At the PBE level, the hexagonal MoP(11-20) surface in P-6m2 (14.6 Å thin film) shows a mean distance to the nearest neighbour of 2.437 Å, a distance between the film's outermost nuclei of 13.26 Å and a shortest distance between two atoms of 2.378 Å.

According to PBE, the cubic NiMoWTi(110) surface in F-43m (4.4 Å thin film) has a mean distance to the nearest neighbour of 2.493 Å, a distance between the film's outermost nuclei of 2.325 Å and a shortest distance between two atoms of 2.446 Å.

At the PBE+D3(BJ) level, an isolated sheet of trigonal HfSeTe in P3m1 (2 layers thick) shows a mean distance to the nearest neighbour of 2.735 Å, a height between the outermost atoms of 9.769 Å and a mean spacing of the layers of 6.397 Å.

At the PBE level, the (110) surface of L10 CoPt in P4/mmm (5.7 Å film) shows a mean distance to the nearest neighbour of 2.626 Å, a distance between the film's outermost nuclei of 3.787 Å and a shortest distance between two atoms of 2.603 Å.

At the PBEsol level, the rhombohedral Zr3C2(0001) surface in R-3c (10.7 Å thin film) shows a mean distance to the nearest neighbour of 2.250 Å, a distance between the film's outermost nuclei of 7.795 Å and a shortest distance between two atoms of 2.198 Å.

According to PBEsol, the monoclinic HfLa2BaO6(001) surface in P21/c (17.4 Å thin film) has a mean distance to the nearest neighbour of 2.183 Å, a distance between the film's outermost nuclei of 16.93 Å and a shortest distance between two atoms of 2.009 Å.

At the PBE level, the hexagonal Ni2Ge(10-10) surface in P63/mmc (7.0 Å thin film) shows a mean distance to the nearest neighbour of 2.375 Å, a distance between the film's outermost nuclei of 5.840 Å and a shortest distance between two atoms of 2.260 Å.

According to r²SCAN, the B3 AlSb(110) surface (8.8 Å thin film) has a mean distance to the nearest neighbour of 2.659 Å, a distance between the film's outermost nuclei of 7.115 Å and a shortest distance between two atoms of 2.647 Å.

At the PBE level, the monoclinic Ti2Zr3C5(010) surface in C2/m (4.6 Å thin film) shows a mean distance to the nearest neighbour of 2.146 Å, a distance between the film's outermost nuclei of 2.318 Å and a shortest distance between two atoms of 2.048 Å.

At the PBEsol level, the C54 TiGe2(010) surface in Fddd (10.7 Å thin film) shows a mean distance to the nearest neighbour of 2.594 Å, a distance between the film's outermost nuclei of 9.742 Å and a shortest distance between two atoms of 2.550 Å.

At the PBE level, a slab model of the (001) surface of CaBr2 (thickness ≈ 11 Å, Sr substituted for the outermost Ca) shows a mean distance to the nearest neighbour of 2.917 Å, a height between the outermost atoms of 9.128 Å and a distance from a replaced site to the nearest atom of the rest of the film of 2.932 Å.

According to LDA, a slab model of the (100) surface of TiTaSi2 (roughly 10 angstroms thick, using the ordered phase's crystallographic axes, outermost titanium atoms replaced by zirconium) has a mean distance to the nearest neighbour of 2.553 Å, a height between the outermost atoms of 9.154 Å and a distance from a replaced site to the nearest atom of the rest of the film of 2.634 Å.